{"formula": "Rb2B2SeS5", "sg": "P2_1", "xc": "r2SCAN", "cell volume per atom [Å^3/atom]": 24}
{"formula": "ZnSiCS", "case": "nanosheet", "xc": "PBE", "density of states N(E) averaged over approximately EF ± 0.4 eV [states/eV per atom]": 0.218}
{"formula": "MoTe2", "case": "V_Mo (q = 0) center in a sheet, 36 atoms per supercell", "xc": "PBEsol", "remark": "doubtful", "total magnetic moment per cell [μB]": 0.496, "highest spin magnetic moment among all atomic sites [μB]": 0.044}
{"formula": "CdGa4As4Se", "sg": "R3m", "case": "(11-20) facet, 6.2 Å thick film", "xc": "PBE", "E_surf [J/m^2]": 0.5}
{"formula": "Ni3In2Bi2", "sg": "C2/m", "case": "(001) surface, 10.2 Å film", "xc": "r2SCAN", "E_surf [J/m^2]": 0.8}
{"formula": "Sn3Ge2", "sg": "P4/mbm", "case": "(100) surface, 4.0 Å film", "xc": "r2SCAN", "E_surf [J/m^2]": 0.4}
{"formula": "chalcopyrite-type ZnSiP2", "case": "(110) facet, 3.8 Å thick film", "xc": "r2SCAN", "E_surf [J/m^2]": 0.8}
{"formula": "4H-SiC", "case": "P_Si center (site 1 of 2), biaxial ε∥ = +1% on (0001), doping level 1/16", "xc": "PET-OMat-S+D3(BJ) (machine-learned potential)", "energy of substitution [eV]": 1.0}